Simulation summary

Ca2Cu3O6Sr in C2/m, No. 12
functional: HSE06 hybrid DFT
atomic volume: 12 Å^3/atom

C2Ge5Sn3 in Imm2, No. 44, (010) face, d_slab = 7.7 Å
functional: r2SCAN meta-GGA
nearest-neighbor distance averaged over all atoms: 2.298 Å
vertical distance between the film's topmost and bottommost nuclei: 7.345 Å
shortest nearest-neighbor distance: 1.929 Å

Ni2P2Sc in P-3m1, No. 164, point defect Zr_Sc, substitution level 1/6
functional: r2SCAN meta-GGA
lattice parameter a: 3.697 Å
c: 6.048 Å
avg. dopant–NN distance (6 neighbors): 2.670 Å
per-atom volume change ΔV/V0: -0.094 %

CSSc4Se2 in Cmmm, No. 65
functional: HSE06 hybrid DFT
near-Fermi-level density of states (DOS, window half-width ≈ 0.4 eV): 0.270 states/eV per atom
G_Hill: 68.03 GPa
E_Hill: 166.9 GPa
Γ-point frequency of the computational cell's topmost phonon branch: 468.5 1/cm
energy of mixing ΔE_mix (reference states: Sc4CSe3 and Sc4CS3, both in space group Cmmm): 63.67 meV/atom
Poisson's ratio νH in the Hill approximation: 0.227

Al2As6BGa3 in P1, No. 1, point defect Cd_Al (site 1 of 2), substitution level 1/4
functional: r2SCAN+D3(BJ)+SOC
remark: doubtful: it includes the strain energy of another functional's geometry
substitutional energy: 1.7 eV

Au3O4 in P21/c, Pt substituting for Au (site 2 of 2), 1 in 12
functional: HSE06 hybrid DFT
remark: doubtful: it includes the strain energy of another functional's geometry
substitutional energy: -1.5 eV

As3CoMn3Ru2 in Amm2, No. 38
functional: r2SCAN+rVV10
remark: doubtful: it includes the strain energy of another functional's geometry
formation energy: -0.4 eV/atom

Pt5W in R32, No. 155
functional: EAM (force field)
G_Hill: 43.50 GPa
E_Hill: 122.7 GPa
elastic stiffness c11: 312.2 GPa
elastic stiffness c12: 218.7 GPa
elastic stiffness c13: 167.8 GPa
elastic stiffness c33: 331.3 GPa